Computed values

## m-HfO$_2$, Li$_{\mathrm{i}}$-Al$_{\mathrm{Hf}}$, charge +1, spin 1/2, about C1 symmetry, nucleus: Hf with 7 O at 2.06 to 2.21 Å, 3.19 Å from the atom with the most spin
PBEsol on HSE06 geometries results
remark: the isotropic part lacks core polarization
isotropic ¹⁷⁷Hf hyperfine coupling a: -7.60 MHz
axial ¹⁷⁷Hf hyperfine coupling b (A∥ = a + 2b): -0.33 MHz